ordered Sn0.2Ge0.4Si0.4 (P1)
functional: PET-OMat-S (machine-learned potential)
K0: 60 GPa

C4NbSi2W (P3m1)
functional: PBEsol
K0: 222 GPa